Formula	Space group	Functional	Result
Zr2ICl5	Amm2, orthorhombic	r²SCAN+rVV10	nearest neighbours (Zr–Cl) 2.53 Å; nearest neighbours (Zr–I) 2.86 Å
Mg4Pd2InAl	P-6m2, hexagonal	DFT-r2SCAN	nearest neighbours (Pd–Al) 2.61 Å; nearest neighbours (Pd–In) 2.61 Å; nearest neighbours (Mg–Pd) 2.79 Å
Sc3Zr2N4	C2/m	DFT-r2SCAN	nearest neighbours (Sc–N) 2.20 Å; nearest neighbours (Zr–N) 2.22 Å
CaHf(PO4)2	P-3m1, trigonal	DFT-r2SCAN	nearest neighbours (P–O) 1.49 Å; nearest neighbours (Hf–O) 2.05 Å; nearest neighbours (Ca–O) 2.56 Å
BaCoSbO5	C2/c	r²SCAN+U	nearest neighbours (Co–O) 1.87 Å; nearest neighbours (Sb–O) 1.96 Å; nearest neighbours (Ba–O) 2.61 Å
Fr3PuF7	Cm, monoclinic	r²SCAN+U	nearest neighbours (Pu–F) 2.20 Å; nearest neighbours (Fr–F) 2.90 Å
Ba4HgI5	Immm, orthorhombic	r²SCAN+rVV10	nearest neighbours (Ba–Hg) 3.41 Å; nearest neighbours (Ba–I) 3.43 Å
AgNiCl2F3	C2/c, monoclinic	r²SCAN+U	nearest neighbours (Ni–F) 1.95 Å; nearest neighbours (Ag–F) 1.98 Å; nearest neighbours (Ag–Cl) 2.32 Å
Mg6PdPt2	P-3m1, trigonal	DFT-r2SCAN	nearest neighbours (Mg–Pd) 2.55 Å; nearest neighbours (Mg–Pt) 2.68 Å
CsK3Mg2Sn2	Pm	DFT-r2SCAN	nearest neighbours (Mg–Sn) 2.78 Å; nearest neighbours (K–Sn) 3.76 Å; nearest neighbours (K–K) 3.85 Å; nearest neighbours (Cs–K) 3.86 Å
MnWO3Cl2	Cmcm	r²SCAN+U	nearest neighbours (W–O) 1.73 Å; nearest neighbours (Mn–O) 2.10 Å; nearest neighbours (Mn–Cl) 2.54 Å
Cu9Au2Zn	P4/mmm, tetragonal	DFT-r2SCAN	nearest neighbours (Cu–Cu) 2.55 Å; nearest neighbours (Cu–Zn) 2.55 Å; nearest neighbours (Cu–Au) 2.62 Å
C11H10N2O4	P-1, triclinic	r²SCAN+rVV10	nearest neighbours (H–N) 1.03 Å; nearest neighbours (H–O) 1.03 Å; nearest neighbours (C–H) 1.07 Å; nearest neighbours (C–O) 1.22 Å; nearest neighbours (C–N) 1.34 Å; nearest neighbours (C–C) 1.36 Å
GdBi2O4At	P4/mmm, tetragonal	DFT-r2SCAN	nearest neighbours (Bi–O) 2.25 Å; nearest neighbours (Gd–O) 2.42 Å; nearest neighbours (Bi–At) 3.72 Å
Ba2PtZn3Ge4	P-4m2, tetragonal	DFT-r2SCAN	nearest neighbours (Pt–Ge) 2.59 Å; nearest neighbours (Zn–Ge) 2.59 Å; nearest neighbours (Ba–Zn) 3.44 Å
Y2HfS5	Cmcm, orthorhombic	r²SCAN+rVV10	nearest neighbours (Hf–S) 2.45 Å; nearest neighbours (Y–S) 2.65 Å